optB88-vdW//r2SCAN+rVV10 predicts that the reaction Hf(NMe2)4 → Hf(NMe2)3* + NMe2* (Hf(NMe2)4 = tetrakis(dimethylamido)hafnium) at a full inhibitor layer of (dimethylamino)dimethyl(octyl)silane (bound by SiMe2(nOct)(NMe2) → SiC11H26N* + CH3*; 1.3 per nm²) on bare W(110) (1.48 nm² cell) (remark: not checked against measurements; a product has no bond to the surface, and might desorb; includes a rearrangement of the surface; the inhibitors move aside, over an unknown barrier) has a final-state energy with products adsorbed, relative to reactants at infinite separation of -0.47 eV.